Computed values

rVV10 predicts that neutral H at an interstitial site in Hf3SSe5 (space group #156) (36-atom supercell) (remark: doubtful: the moment doesn't fit the electron count, so bands are partly filled on this k-mesh) has a net magnetic moment of the simulation cell (spin only) of 0.647 μB and a largest on-site spin moment of 0.094 μB.